Compound  Space group  Theory  Result
monoclinic Mn1 N3 Sr1 Zr1  P2<sub>1</sub>/m  r2SCAN meta-GGA  Mn–N nearest-neighbor distance 1.87 Å; Zr–N nearest-neighbor distance 2.10 Å; Sr–N nearest-neighbor distance 2.59 Å
cubic Au1 In2 Na3  Fd-3m  r2SCAN meta-GGA  Au–In nearest-neighbor distance 2.93 Å; Na–In nearest-neighbor distance 3.23 Å
Ti3B4  Immm  r2SCAN meta-GGA  Im ε<sub>inter</sub> at ħω = 0.5 eV 33; Im ε<sub>inter</sub> at ħω = 0.75 eV 28; Im ε<sub>inter</sub> at ħω = 1 eV 29; Im ε<sub>inter</sub> at ħω = 1.25 eV 20; Im ε<sub>inter</sub> at ħω = 1.5 eV 17; Im ε<sub>inter</sub> at ħω = 2 eV 18
tetragonal Si1 Ta1 V1  P4/nmm  r2SCAN meta-GGA  abs. cross section per particle volume (small sphere in water, 400–700 nm) 11 μm²/μm³; abs. cross section per particle volume (small sphere in water, 700–1350 nm) 5.4 μm²/μm³